Calculated properties

According to B3LYP, ordered In0.75Ga0.25Se (P3m1) has a theoretical bandgap of 1.5 eV. According to r²SCAN, the (110) surface of half-Heusler TiCoSb (F-43m) (12.5 Å film) has an electron affinity (EA) of 4.1 eV.